Simulation summary

At the PBE0-D3(BJ) level, the gas-phase reaction MoO2(Me-amd)2 → MoO2(Me-amd) + Me-amd (Me-amd: N,N'-dimethylacetamidinato) shows a shortest Mo-N separation between the reactant's central atom and its leaving ligand of 2.066 angstrom, a maximum Mo-N distance to the leaving ligand in the reactant of 2.310 angstrom, an overall Wiberg-Mayer bond order between the leaving ligand and the rest of the complex of 0.89, a net Bader charge on the leaving group in the reactant of -0.46 e and an electronic dissociation energy with fragments kept at their geometries in the reactant of 411 kJ/mol.